Calculated properties

Formula, Case, Functional, Remark, Initial-state O 1s binding-energy shift (relative to its element's mean in the defect-free film) [eV], Initial-state O 1s binding-energy shift (relative to the same atom without the defect) [eV]
amorphous Ga-Zn oxide (Ga:Zn = 1:1), "O atom (bonded to 1 Ga and 2 Zn; 2.56 Å from the defect) at an O vacancy (charge +2; the missing O was bonded to 2 Ga and 1 Zn; nearest metals Zn at 1.5 Å, Ga at 2.1 Å, Ga at 2.9 Å, Zn at 3.1 Å and Ga at 3.3 Å)", r²SCAN, "not checked against measurements; a learned potential made the glass; includes a lasting rearrangement of the glass; without the cell's charged background, about 0.2 eV higher per unit of positive charge; with the core hole its sign may differ", -0.46, 0.02
amorphous In-Ga-Zn-O (In:Ga:Zn = 2:1:3), "O atom (bonded to 2 In and 2 Zn; 2.72 Å from the defect) at an O vacancy holding one H (charge -1; as H on metal; the missing O was bonded to 3 In and 1 Zn; nearest metals In at 2.0 Å, Zn at 2.4 Å, In at 2.4 Å, In at 2.5 Å and Zn at 2.9 Å)", r²SCAN, "not checked against measurements; a learned potential made the glass; metals trap two of the electrons, and in HSE06 such forms are almost never as stable as charge +1; includes a lasting rearrangement of the glass; without the cell's charged background, about 0.2 eV higher per unit of positive charge; with the core hole its sign may differ", 0.41, 0.40
amorphous In-Ga-Zn-O (In:Ga:Zn = 1:4:1), "O atom (bonded to 1 In, 1 Ga and 1 Zn; 3.39 Å from the defect) at an O vacancy holding one H (charge +1; as H on metal; the missing O was bonded to 3 Ga; nearest metals Ga at 1.8 Å, Ga at 2.0 Å, Ga at 2.5 Å, Ga at 3.4 Å and In at 3.6 Å)", r²SCAN, "not checked against measurements; a learned potential made the glass; without the cell's charged background, about 0.2 eV higher per unit of positive charge; with the core hole its sign may differ", -0.21, 0.06
amorphous GaZnO_x (Ga/Zn = 5/1), "O atom (bonded to 3 Ga; 2.46 Å from the defect) at an O vacancy (charge 0; the missing O was bonded to 1 Ga and 2 Zn; nearest metals Ga at 1.5 Å, Zn at 1.6 Å, Zn at 2.5 Å, Ga at 3.2 Å and Ga at 3.5 Å)", r²SCAN, not checked against measurements; a learned potential made the glass; with the core hole its sign may differ, 0.16, -0.13
amorphous In-Zn oxide (In:Zn = 5:1), "O atom (bonded to 3 In and 1 Zn; 3.70 Å from the defect) at an O vacancy (charge +2; the missing O was bonded to 2 In and 2 Zn; nearest metals Zn at 2.3 Å, In at 2.4 Å, In at 2.4 Å, Zn at 2.7 Å and In at 3.8 Å)", r²SCAN, "not checked against measurements; a learned potential made the glass; without the cell's charged background, about 0.2 eV higher per unit of positive charge; with the core hole its sign may differ", 0.15, -0.17
amorphous InGaO_x (In/Ga = 2/1), "O atom (bonded to 3 In and 1 Ga; 2.75 Å from the defect) at interstitial H (charge -1; as H on metal; nearest metals In at 2.0 Å, In at 2.0 Å, Ga at 3.0 Å, Ga at 3.2 Å and In at 3.5 Å)", r²SCAN, "not checked against measurements; a learned potential made the glass; usually not the lowest form at this charge; includes a lasting rearrangement of the glass; without the cell's charged background, about 0.2 eV higher per unit of positive charge; with the core hole its sign may differ", -0.23, -0.12
amorphous InGaO_x (In/Ga = 1/2), "O atom (bonded to 1 In and 2 Ga; 1.72 Å from the defect) at interstitial H (charge -1; as a hydroxyl; nearest metals Ga at 2.5 Å, In at 2.6 Å, Ga at 2.8 Å, In at 2.9 Å and Ga at 2.9 Å)", r²SCAN, "not checked against measurements; a learned potential made the glass; metals trap two of the electrons, and in HSE06 such forms are almost never as stable as charge +1; includes a lasting rearrangement of the glass; without the cell's charged background, about 0.2 eV higher per unit of positive charge; with the core hole its sign may differ", 0.62, 0.69
amorphous In-Zn oxide (In:Zn = 2:1), "O atom (bonded to 4 In; 3.16 Å from the defect) at an O vacancy with one H 3.7 Å away (charge -1; as H on metal; the missing O was bonded to 1 In and 2 Zn; the metals nearest to the vacant site are Zn at 1.7 Å, In at 1.8 Å, Zn at 1.8 Å, Zn at 3.0 Å and In at 3.4 Å)", r²SCAN, "not checked against measurements; a learned potential made the glass; it may ionize in a larger cell; metals trap two of the electrons, and in HSE06 such forms are almost never as stable as charge +1; without the cell's charged background, about 0.2 eV higher per unit of positive charge; with the core hole its sign may differ", 0.11, -0.12
amorphous In-Ga-Zn-O (In:Ga:Zn = 1:2:1), "O atom (bonded to 3 In and 1 Ga; 3.99 Å from the defect) at an O vacancy holding two H (charge 0; as two H on metals; the missing O was bonded to 1 In, 1 Ga and 1 Zn; nearest metals Zn at 1.8 Å, Ga at 2.1 Å, In at 2.6 Å, Ga at 3.1 Å and Ga at 3.2 Å)", r²SCAN, not checked against measurements; a learned potential made the glass; with the core hole its sign may differ, 0.02, 0.02
amorphous In-Ga-Zn-O (In:Ga:Zn = 1:3:6), "O atom (bonded to 1 Ga and 2 Zn; 3.72 Å from the defect) at interstitial H (charge -1; as H on metal; nearest metals Ga at 1.6 Å, Ga at 2.0 Å, Ga at 2.9 Å, In at 3.0 Å and Zn at 3.3 Å)", r²SCAN, "not checked against measurements; a learned potential made the glass; usually not the lowest form at this charge; without the cell's charged background, about 0.2 eV higher per unit of positive charge; with the core hole its sign may differ", -0.01, 0.11
amorphous In-Ga-Zn-O (In:Ga:Zn = 2:3:1), "O atom (bonded to 1 In, 1 Ga and 1 Zn; 2.99 Å from the defect) at an O vacancy holding one H (charge +1; as H on metal; the missing O was bonded to 2 In, 1 Ga and 1 Zn; nearest metals Ga at 2.1 Å, In at 2.2 Å, Zn at 2.3 Å, In at 2.9 Å and Ga at 3.5 Å)", r²SCAN, "not checked against measurements; a learned potential made the glass; without the cell's charged background, about 0.2 eV higher per unit of positive charge; with the core hole its sign may differ", -0.31, 0.10
amorphous In-Ga-Zn-O (In:Ga:Zn = 3:2:1), "O atom (of a hydroxyl; neighbours In at 2.23 Å (which has 6 O), In at 2.27 Å (6 O), In at 2.27 Å (6 O); H at 0.972 Å; 0.97 Å from the defect) at interstitial H (charge -1; as a hydroxyl; nearest metals In at 2.6 Å, In at 2.6 Å, Ga at 2.7 Å, In at 2.7 Å and Ga at 3.0 Å)", r²SCAN, "not checked against measurements; a learned potential made the glass; it may ionize in a larger cell; metals trap two of the electrons, and in HSE06 such forms are almost never as stable as charge +1; without the cell's charged background, about 0.2 eV higher per unit of positive charge; with the core hole its sign may differ", 0.71, 0.58
amorphous In-Ga-Zn-O (In:Ga:Zn = 3:1:1), "O atom (bonded to 1 In and 2 Ga; 3.78 Å from the defect) at interstitial H (charge -1; as a hydroxyl; nearest metals Ga at 2.4 Å, In at 2.5 Å, In at 2.6 Å, Ga at 2.9 Å and In at 3.1 Å)", r²SCAN, "not checked against measurements; a learned potential made the glass; it may ionize in a larger cell; metals trap two of the electrons, and in HSE06 such forms are almost never as stable as charge +1; includes a lasting rearrangement of the glass; without the cell's charged background, about 0.2 eV higher per unit of positive charge; with the core hole its sign may differ", 0.31, 0.11
amorphous Ga-Zn oxide (Ga:Zn = 2:1), "O atom (bonded to 3 Ga; 3.88 Å from the defect) at an O vacancy holding two H (charge +2; as one H on metal and a hydroxyl; the missing O was bonded to 2 Ga and 1 Zn; nearest metals Ga at 1.7 Å, Zn at 2.0 Å, Ga at 2.5 Å, Zn at 2.9 Å and Ga at 3.1 Å)", r²SCAN, "not checked against measurements; a learned potential made the glass; includes a lasting rearrangement of the glass; without the cell's charged background, about 0.2 eV higher per unit of positive charge; with the core hole its sign may differ", 0.02, 0.01
amorphous InGaO_x (In/Ga = 1/5), "O atom (bonded to 2 Ga; 3.11 Å from the defect) at interstitial H (charge -1; as a hydroxyl; nearest metals Ga at 2.6 Å, In at 2.7 Å, Ga at 2.8 Å, Ga at 3.1 Å and Ga at 3.2 Å)", r²SCAN, "not checked against measurements; a learned potential made the glass; metals trap two of the electrons, and in HSE06 such forms are almost never as stable as charge +1; includes a lasting rearrangement of the glass; without the cell's charged background, about 0.2 eV higher per unit of positive charge; with the core hole its sign may differ", -0.74, -0.26
amorphous In-Zn oxide (In:Zn = 1:3), "O atom (bonded to 4 Zn; 3.17 Å from the defect) at an O vacancy with one H 2.2 Å away (charge -1; as H on metal; the missing O was bonded to 1 In and 3 Zn; the metals nearest to the vacant site are Zn at 1.6 Å, In at 1.9 Å, Zn at 2.1 Å, Zn at 2.2 Å and Zn at 3.2 Å)", r²SCAN, "not checked against measurements; a learned potential made the glass; the structure isn't a minimum in HSE06; it may ionize in a larger cell; metals trap two of the electrons, and in HSE06 such forms are almost never as stable as charge +1; without the cell's charged background, about 0.2 eV higher per unit of positive charge; with the core hole its sign may differ", -0.38, -0.02
amorphous In-Ga-Zn-O (In:Ga:Zn = 2:1:2), "O atom (bonded to 2 In, 1 Ga and 1 Zn; 3.53 Å from the defect) at interstitial H (charge -1; as a hydroxyl; nearest metals Zn at 2.6 Å, Zn at 2.7 Å, In at 2.7 Å, Ga at 3.0 Å and Zn at 3.2 Å)", r²SCAN, "not checked against measurements; a learned potential made the glass; it may ionize in a larger cell; metals trap two of the electrons, and in HSE06 such forms are almost never as stable as charge +1; includes a lasting rearrangement of the glass; without the cell's charged background, about 0.2 eV higher per unit of positive charge; with the core hole its sign may differ", -0.24, 0.11
amorphous InGaO_x (In/Ga = 1/1), "O atom (bonded to 2 In and 1 Ga; 2.68 Å from the defect) at an O vacancy holding one H (charge +1; as H on metal; the missing O was bonded to 3 In and 1 Ga; nearest metals Ga at 1.9 Å, In at 2.3 Å, In at 2.6 Å, In at 2.7 Å and Ga at 3.6 Å)", r²SCAN, "not checked against measurements; a learned potential made the glass; without the cell's charged background, about 0.2 eV higher per unit of positive charge; with the core hole its sign may differ", -0.19, 0.17
amorphous In-Ga-Zn-O (In:Ga:Zn = 3:1:2), "O atom (bonded to 1 In, 1 Ga and 1 Zn; to 1 In, 2 Ga and 1 Zn without the defect; 2.06 Å from the defect) at an O vacancy (charge +2; the missing O was bonded to 1 In, 1 Ga and 1 Zn; nearest metals Zn at 1.8 Å, Ga at 2.0 Å, In at 2.6 Å, In at 3.3 Å and In at 3.4 Å)", r²SCAN, "not checked against measurements; a learned potential made the glass; the structure isn't a minimum in HSE06; without the cell's charged background, about 0.2 eV higher per unit of positive charge; with the core hole its sign may differ", 0.05, 0.17
amorphous InGaZnO4, "O atom (bonded to 1 In, 1 Ga and 1 Zn; 2.69 Å from the defect) at an O vacancy holding one H (charge -1; as H on metal; the missing O was bonded to 2 In and 1 Zn; nearest metals In at 1.8 Å, In at 1.9 Å, Zn at 2.2 Å, Ga at 2.8 Å and Ga at 3.0 Å)", r²SCAN, "not checked against measurements; a learned potential made the glass; the structure isn't a minimum in HSE06; it may ionize in a larger cell; metals trap two of the electrons, and in HSE06 such forms are almost never as stable as charge +1; without the cell's charged background, about 0.2 eV higher per unit of positive charge; with the core hole its sign may differ", 0.23, 0.18
amorphous In-Ga-Zn-O (In:Ga:Zn = 1:3:2), "O atom (bonded to 1 In, 1 Ga and 1 Zn; to 1 In, 1 Ga and 2 Zn without the defect; 2.94 Å from the defect) at an O vacancy holding one H (charge -1; as H on metal; the missing O was bonded to 2 Ga and 1 Zn; nearest metals Ga at 1.6 Å, Zn at 1.7 Å, Ga at 1.9 Å, Ga at 2.9 Å and Zn at 3.4 Å)", r²SCAN, "not checked against measurements; a learned potential made the glass; it may ionize in a larger cell; metals trap two of the electrons, and in HSE06 such forms are almost never as stable as charge +1; without the cell's charged background, about 0.2 eV higher per unit of positive charge; with the core hole its sign may differ", -0.16, -0.28
amorphous InGaO_x (In/Ga = 3/1), "O atom (bonded to 3 In and 1 Ga; 3.88 Å from the defect) at interstitial H (charge -1; as a hydroxyl; nearest metals Ga at 2.4 Å, In at 2.4 Å, In at 2.5 Å, In at 2.7 Å and In at 3.5 Å)", r²SCAN, "not checked against measurements; a learned potential made the glass; metals trap two of the electrons, and in HSE06 such forms are almost never as stable as charge +1; includes a lasting rearrangement of the glass; without the cell's charged background, about 0.2 eV higher per unit of positive charge; with the core hole its sign may differ", 0.09, 0.05
amorphous In-Ga-Zn-O (In:Ga:Zn = 10:1:1), "O atom (bonded to 3 In; 3.52 Å from the defect) at an O vacancy (charge 0; the missing O was bonded to 3 In and 1 Ga; nearest metals Ga at 1.7 Å, In at 1.9 Å, In at 2.4 Å, In at 2.9 Å and In at 3.5 Å)", r²SCAN, not checked against measurements; a learned potential made the glass; with the core hole its sign may differ, -1.06, -0.08